Simulation summary

Bi2S3 [R-3m], 2D form, 2L; HSE03; E_vac − E_VBM 6.38 eV
Si2CGe(11-20) slab [R3m], 3.4 Å slab; DFT-PBE; E_vac − E_VBM 4.80 eV
ScAlN2 [R-3m], (11-20) surface, 9.1 Å film; DFT-PBEsol; E_vac − E_VBM 3.78 eV
w-BN(11-20) slab [P63mc], 3.8 Å slab; DFT-PBEsol; E_vac − E_VBM 6.25 eV